monoclinic AuAgTe (space group C2/m); DFT-PBEsol; shortest nearest-neighbor distance: 2.632 Å
IrGe (space group Pnma), (110) surface, 7.5 Å film; hybrid DFT (HSE06); E_vac − EF: 4.79 eV
rhombohedral IrLi₂Cl₆ (space group R3̄), freestanding sheet, 2 monolayers; r2SCAN+rVV10; magnetic moment per atom: 0.11 Bohr magnetons per atom
orthorhombic Zn₆CoIr (space group Pmm2); DFT (r2SCAN); average DOS within approximately ±0.4 eV of the Fermi level: 0.413 states/eV per atom